Calculated properties

Nb₂Zr₂C₃N in R3̄m was studied in PBEsol, where its electronic DOS in a window of about ±0.2 eV centered on the Fermi energy equals 0.352 states/eV per atom.

Within rev-vdW-DF2, Li₄Au₂AgAl in R3̄m is found to have an electronic DOS in a window of about ±0.2 eV centered on the Fermi energy of 0.317 states/eV per atom.